Simulation summary

zinc monoxide (P6_3mc), wurtzite structure, in shear on (10-10) along [-12-10], other stresses relaxed by PBEsol (remark: not checked against measurements) => engineering shear strain at the peak stress 24.5 %
diamond cubic elemental silicon (Fd-3m), (C_Si–H_i) defect complex, charge 0, C3v symmetry, local vibrational mode: the 3rd highest of 4, 2-fold degenerate by r2SCAN => share of the mode's kinetic energy (on the defect's C) 0.69, share of the mode's kinetic energy (on a Si 1.97 Å from the defect's C, the highest in share of 3 such) 0.08, share of the mode's kinetic energy (on a Si 1.97 Å from the defect's C, the 2nd highest in share of 3 such) 0.08, share of the mode's kinetic energy (on a Si 1.97 Å from the defect's C, the 3rd highest in share of 3 such) 0.07, share of the mode's kinetic energy (on the defect's H) 0.07
hexagonal wurtzite AlN, (0001) film at +2% biaxial strain, lowest unconstrained path found for polarization reversal in 48 formula units by r2SCAN+rVV10 => volume per cation site (at the transition state) 21.54 Å³, c/a ratio (at the transition state) 1.568, theoretical band gap (at the transition state) 4.14 eV
unpassivated β-Si3N4 (10-10) surface, etch step CH3Cl(g) → CH3 (on 1 N) + Cl (on 1 Si), with the surface's N-Si parted (CH3Cl breaking its C-Cl bond), 1.32 nm² cell by r2SCAN+rVV10 => Cl-C distance at the transition state (a bond that the reaction breaks) 2.32 Å, lower bound on the transition state's imaginary frequency 399 cm-1
amorphous InGaZnO4 of low density (5.24 g/cm³), H atom (neighbours In at 1.75 Å (which has 5 O); nearest O at 2.59 and 2.74 Å) at interstitial H (charge -1; as H on metal; nearest metals In at 1.7 Å, Ga at 2.7 Å, Zn at 3.0 Å, Zn at 3.3 Å and Ga at 3.5 Å) by LAK on r2SCAN geometries (remark: such values missed their lab check, which had only other elements; a learned potential made the glass; usually not the lowest form at this charge) => quadrupole coupling C_Q of ²H 0.060 MHz, field-gradient asymmetry η 0.06
glassy Al3O3N, one H2O molecule, at one cell's lowest site, centred 1.88 Å from the nearest atom of the undisturbed glass, closest contact H to O 1.77 Å by PBE0-D3(BJ) on r2SCAN+rVV10 geometries (remark: not checked against measurements; a learned potential made the glass; bonds of the glass change; for the intact gas, which may also react with the glass) => solution energy (from the free gas, negative if bound) -0.14 eV
atomic H adsorbed on hydroxylated monoclinic ZrO2(-111) (bridging OH: 4.5 nm⁻²), coverage 0.75 per nm² by r2SCAN+rVV10 (remark: a bond of the surface opens) => shortest bond from adsorbate H to surface O 0.97 Å
bare Au(111) substrate, ordered monolayer of the phosphonic acid C10H6F17O3P (R-PO(OH)2 → RPO3H* + ½ H2, R = 1H,1H,2H,2H-perfluorodecyl), 3.43 molecules per nm², 1 per cell by rev-vdW-DF2 (remark: this kind of calculation missed its lab check; such tilts were far too large; without the herringbone reconstruction) => tilt of the tails from the surface normal 36 degrees
vacant Si site on the Si-terminated (100) facet of PdSi (structure type MnP), ideal cut by RPBE (remark: the same calculation in r2SCAN missed its lab check on pure metals' adatoms; another, rearranged cut of this plane is lower; this ideal face wouldn't be stable in equilibrium) => migration barrier (along [010]) 0.41 eV, migration barrier counted from the lowest metastable state on its path (along [010]) 0.30 eV
gas-phase reaction AlH(CH3)Cl → Al(CH3) + HCl by ωB97M(2)//PBE0-D3(BJ) (remark: the same calculation in ωB97M-V missed its lab check) => reaction enthalpy at 298 K 268.9 kJ/mol
reaction Mo(Cp)* → Mo(cyclo[CCHCHCHCH])* + H* on Si-terminated tetragonal MoSi2(112) by r2SCAN+rVV10//rev-vdW-DF2 (remark: this method puts whole depositions too far uphill) => reaction energy (each species adsorbed separately) 0.09 eV
OH-terminated amorphous SiO2 (4.1 OH nm⁻²), pyrrole adsorbed, 1.45 nm² cell by r2SCAN+rVV10 (remark: one patch of a glass that a learned potential made; the reference surface relaxed to a lower form; the slab has a lower form) => shortest distance from the molecule's H to the surface's O 1.99 Å, net Bader charge of the adsorbed molecule 0.05 e